rSCAN predicts that As2 Ga5 P1 Sb2 (I-4m2) has a theoretical E_g (direct) of 0.434 eV.
PBEsol predicts that cubic K2SnCl6 (-2.25% uniaxial strain along [110], other dimensions held) has a theoretical E_g (direct) of 2.258 eV.